First-principles data

| crystal | space group | system | theory | remark | result |
|---|---|---|---|---|---|
| alpha-quartz silica | P3221, no. 154 | Pd_Si, net magnetization 1 μB (q = -1), 0 μB (q = -2), metastable geometry for q = -2 | r2SCAN meta-GGA | a lower electronic state was found; one vibration describes it poorly; a lower state was found; such values missed their lab check | Huang–Rhys factor in charge state -1, starting from the geometry of charge state -2 56; effective vibrational quantum ħΩ at charge -1 along the generalized coordinate Q between charge states -1 and -2 17 meV; Huang–Rhys factor in charge state -2, starting from the geometry of charge state -1 44; effective vibrational quantum ħΩ at charge -2 along the generalized coordinate Q between charge states -1 and -2 21 meV; PL FWHM (0 K, hole capture, initial charge -2) 0.51 eV |
| beta-Ga2O3 | C2/m | As on O's site, on the O site with 3 Ga neighbours at a mean 1.91 Å, net spin 0 μB at charge +1 and 1 μB at charge 0, in a metastable form at charge +1 | HISS | a lower electronic state was found; one charge is never the lowest (negative U); one vibration describes it poorly; such values missed their lab check | Huang–Rhys factor in charge state +1, starting from the geometry of charge state 0 38; effective vibrational quantum ħΩ at charge +1 along the generalized coordinate Q between charge states +1 and 0 47 meV; effective vibrational quantum ħΩ at charge 0 along the generalized coordinate Q between charge states +1 and 0 41 meV |
| β-silicon nitride | - | C_i, net magnetization 1 μB (q = -1), 0 μB (q = -2), metastable geometry for q = -2 | DD-r2SCAN | one vibration describes it poorly; such values missed their lab check | Huang–Rhys factor in charge state -1, starting from the geometry of charge state -2 41; effective vibrational quantum ħΩ at charge -1 along the generalized coordinate Q between charge states -1 and -2 42 meV; Huang–Rhys factor in charge state -2, starting from the geometry of charge state -1 30; effective vibrational quantum ħΩ at charge -2 along the generalized coordinate Q between charge states -1 and -2 31 meV; emission FWHM at 0 K for electron capture in charge state -1 0.44 eV; PL FWHM (0 K, hole capture, initial charge -2) 0.56 eV |
| monoclinic hafnium oxide | - | Hf_i, total magnetic moment 0 μB for q = 0 and 1 μB for q = -1 | r2SCAN meta-GGA | one vibration describes it poorly; such values missed their lab check | Huang–Rhys factor in charge state 0, starting from the geometry of charge state -1 44; effective vibrational quantum ħΩ at charge 0 along the generalized coordinate Q between charge states 0 and -1 9 meV; effective vibrational quantum ħΩ at charge -1 along the generalized coordinate Q between charge states 0 and -1 15 meV |
| InGaZnO4 | P2/m | vacancy of O, with its cations ordered, on the O site with 3 In + 1 Zn neighbours at a mean 2.12 Å, net spin 1 μB at charge +1 and 0 μB at charge 0, in a metastable form at charge 0 | HISS | one charge is never the lowest (negative U); one vibration describes it poorly; such values missed their lab check | Huang–Rhys factor in charge state +1, starting from the geometry of charge state 0 62; effective vibrational quantum ħΩ at charge +1 along the generalized coordinate Q between charge states +1 and 0 19 meV; Huang–Rhys factor in charge state 0, starting from the geometry of charge state +1 45; effective vibrational quantum ħΩ at charge 0 along the generalized coordinate Q between charge states +1 and 0 18 meV; PL FWHM (0 K, hole capture, initial charge 0) 0.44 eV |
| silicon | - | C_Si–Cu_i center, net magnetization 1 μB (q = 0), 0 μB (q = -1), metastable geometry for q = 0 | HISS | one charge is never the lowest (negative U); the pair isn't bound at some charges; one vibration describes it poorly; such values missed their lab check | Huang–Rhys factor in charge state 0, starting from the geometry of charge state -1 39; effective vibrational quantum ħΩ at charge 0 along the generalized coordinate Q between charge states 0 and -1 9 meV; Huang–Rhys factor in charge state -1, starting from the geometry of charge state 0 36; effective vibrational quantum ħΩ at charge -1 along the generalized coordinate Q between charge states 0 and -1 11 meV; PL FWHM (0 K, hole capture, initial charge -1) 0.09 eV |
| zinc-blende SiGe | F-43m | interstitial Si, an ordered alloy, net spin 1 μB at charge +1 and 0 μB at charge 0 | DD-r2SCAN | one charge is never the lowest (negative U); one vibration describes it poorly; such values missed their lab check | Huang–Rhys factor in charge state +1, starting from the geometry of charge state 0 28; effective vibrational quantum ħΩ at charge +1 along the generalized coordinate Q between charge states +1 and 0 10 meV; Huang–Rhys factor in charge state 0, starting from the geometry of charge state +1 27; effective vibrational quantum ħΩ at charge 0 along the generalized coordinate Q between charge states +1 and 0 15 meV; emission FWHM at 0 K for electron capture in charge state +1 0.12 eV |
| alpha-alumina | R-3c, no. 167 | Br_O, total magnetic moment 0 μB for q = +1 and 1 μB for q = 0 | HSE06 hybrid DFT | one charge is never the lowest (negative U); one vibration describes it poorly; from an extrapolated curve; such values missed their lab check | Huang–Rhys factor in charge state 0, starting from the geometry of charge state +1 67 |
| zinc-blende GaAs | F-43m | interstitial Ni, net spin 1 μB at charge +1 and 0 μB at charge 0, in a metastable form at charge 0 | HSE06 hybrid DFT | one vibration describes it poorly; such values missed their lab check | Huang–Rhys factor in charge state +1, starting from the geometry of charge state 0 18; effective vibrational quantum ħΩ at charge +1 along the generalized coordinate Q between charge states +1 and 0 12 meV; Huang–Rhys factor in charge state 0, starting from the geometry of charge state +1 66; effective vibrational quantum ħΩ at charge 0 along the generalized coordinate Q between charge states +1 and 0 9 meV |
| 4H-silicon carbide | - | P_Si–H_i center, Si(h) site, total magnetization 0 μ_B (q = +2) and 1 μ_B (q = +1), metastable structure at q = +2 | r2SCAN meta-GGA | one charge is never the lowest (negative U); the pair isn't bound at some charges; one vibration describes it poorly; from an extrapolated curve; such values missed their lab check | Huang–Rhys factor in charge state +1, starting from the geometry of charge state +2 14 |
| hafnon (hafnium silicate) | - | P_Si, total magnetic moment 1 μB for q = -2 and 0 μB for q = -3 | r2SCAN meta-GGA | one charge is never the lowest (negative U); it has rearranged away from the named sites; one vibration describes it poorly; such values missed their lab check | Huang–Rhys factor in charge state -2, starting from the geometry of charge state -3 44; effective vibrational quantum ħΩ at charge -2 along the generalized coordinate Q between charge states -2 and -3 43 meV; Huang–Rhys factor in charge state -3, starting from the geometry of charge state -2 48; effective vibrational quantum ħΩ at charge -3 along the generalized coordinate Q between charge states -2 and -3 33 meV; PL FWHM (0 K, hole capture, initial charge -3) 0.46 eV |
| HfZrO4 | Pc | vacancy of Zr, net spin 0 μB at charge -2 and 1 μB at charge -3, in a metastable form at charge -2 | HISS | a lower electronic state was found; one charge is never the lowest (negative U); one vibration describes it poorly; such values missed their lab check | Huang–Rhys factor in charge state -2, starting from the geometry of charge state -3 70; effective vibrational quantum ħΩ at charge -2 along the generalized coordinate Q between charge states -2 and -3 43 meV; effective vibrational quantum ħΩ at charge -3 along the generalized coordinate Q between charge states -2 and -3 29 meV |
| A-lanthanum oxide | - | Mn_La, total magnetic moment 4 μB for q = 0 and 5 μB for q = -1 | HSE06 hybrid DFT | a lower electronic state was found; one vibration describes it poorly; such values missed their lab check | Huang–Rhys factor in charge state 0, starting from the geometry of charge state -1 49; effective vibrational quantum ħΩ at charge 0 along the generalized coordinate Q between charge states 0 and -1 36 meV; Huang–Rhys factor in charge state -1, starting from the geometry of charge state 0 93; effective vibrational quantum ħΩ at charge -1 along the generalized coordinate Q between charge states 0 and -1 25 meV |
| gallium nitride | - | V_N–H_i center, total magnetic moment 0 μB for q = +2 and 1 μB for q = +1 | DD-r2SCAN | one charge is never the lowest (negative U); one vibration describes it poorly; from an extrapolated curve; such values missed their lab check | Huang–Rhys factor in charge state +1, starting from the geometry of charge state +2 25 |
| bixbyite indium oxide | - | S_O, net magnetization 0 μB (q = +4), 1 μB (q = +3), metastable geometry for q = +4 | r2SCAN meta-GGA | the same atoms are lower as another defect; one charge is never the lowest (negative U); one vibration describes it poorly; one charge would lose its carrier to a band; from an extrapolated curve; such values missed their lab check | Huang–Rhys factor in charge state +4, starting from the geometry of charge state +3 70; Huang–Rhys factor in charge state +3, starting from the geometry of charge state +4 120 |